With DFT (r2SCAN), we obtain for a dilute Ga dopant in Ti-W compound TiW7 (P4/mmm, tetragonal) (remark: it replaces W; with a chemical potential of -0.03 eV for the replaced atom) a heat of solution from its element of 0.76 eV.
Calculations on a dilute Cu dopant in LuPt2Si (lutetium platinum silicide) (Pnma, orthorhombic) with DFT (r2SCAN) (remark: it replaces Si; with a chemical potential of -1.17 eV for the replaced atom) yield a heat of solution from its element of 0.27 eV.
Calculations on a dilute Al dopant in Sr-In compound SrIn4 (I4/mmm, tetragonal) with DFT (r2SCAN) (remark: it replaces In; with a chemical potential of -0.09 eV for the replaced atom) yield a heat of solution from its element of 0.16 eV.
With r2SCAN+rVV10, we obtain for dilute Ti substituting for Sn in tetragonal tin monoxide (remark: with a chemical potential of 0.0 eV for the replaced atom) a heat of solution from its element of -1.69 eV.
With DFT (r2SCAN), we obtain for a dilute Zn dopant in scandium digermanide (ScGe2) (Cmcm, orthorhombic) (remark: it replaces Ge; with a chemical potential of 0.0 eV for the replaced atom) a heat of solution from its element of 0.28 eV.
Calculations on a dilute Zn dopant in WC-type tantalum nitride with DFT (r2SCAN) (remark: it replaces Ta; with a chemical potential of -1.59 eV for the replaced atom) yield a heat of solution from its element of 2.74 eV.
With DFT (r2SCAN), we obtain for a dilute Zr solute in ThSi2-type YSi2 (I41/amd) (remark: it replaces Y; with a chemical potential of -1.93 eV for the replaced atom) a heat of solution from its element of -0.85 eV.
With DFT (r2SCAN), we obtain for a dilute Sb dopant in cubic Laves phase lanthanum dialuminide (remark: it replaces Al; with a chemical potential of -0.69 eV for the replaced atom) a heat of solution from its element of -0.98 eV.
With DFT (r2SCAN), we obtain for a dilute Si dopant in anti-CdI2-type dititanium oxide (remark: it replaces Ti; with a chemical potential of -0.33 eV for the replaced atom) a heat of solution from its element of 1.01 eV.
With DFT (r2SCAN), we obtain for a dilute Te dopant in ScPdGe (scandium palladium germanide) (P-62m, hexagonal) (remark: it replaces Ge; with a chemical potential of -1.11 eV for the replaced atom) a heat of solution from its element of -1.10 eV.
With DFT (r2SCAN), we obtain for a dilute F solute on S's site in Nb3VS6 (P6322) (remark: with a chemical potential of -2.24 eV for the replaced atom) a heat of solution from its element of -3.05 eV.
Calculations on a dilute Te dopant in B2 ruthenium aluminide with DFT (r2SCAN) (remark: it replaces Al; with a chemical potential of -1.42 eV for the replaced atom) yield a heat of solution from its element of 0.06 eV.
With DFT (r2SCAN), we obtain for a dilute Cu dopant in Ti6C2O (P4_2/mnm, tetragonal) (remark: it replaces Ti; with a chemical potential of -0.11 eV for the replaced atom) a heat of solution from its element of 2.42 eV.
With DFT (r2SCAN), we obtain for a dilute Ga dopant in aluminum diboride (AlB2) (P6/mmm, hexagonal) (remark: it replaces Al; with a chemical potential of 0.0 eV for the replaced atom) a heat of solution from its element of 1.56 eV.
Calculations on a dilute O solute on B's site in YNi12B6 (R-3m) with DFT (r2SCAN) (remark: with a chemical potential of -0.95 eV for the replaced atom) yield a heat of solution from its element of -1.33 eV.
With DFT (r2SCAN), we obtain for a dilute Ga dopant in Ca-Ag compound Ca3Ag8 (Im-3m, cubic) (remark: it replaces Ag; with a chemical potential of -0.1 eV for the replaced atom) a heat of solution from its element of -0.44 eV.